crystal & system & method & remark & lasting energy change (of the relaxed slab holding the Cl and whatever left it, at rest, over the untouched slab and the free projectile) [eV] \\
\hline
bare Si(100), with buckled dimers (p(2×2)) & one impact of a neutral 5 eV Cl atom, incident along the normal, on a line that passes 1.79 Å from Si at the top and 0.84 Å from Si 1.4 Å below the top, slab at 0 K & r2SCAN meta-GGA & not checked against measurements; one trajectory, not a mean & -3.92 \\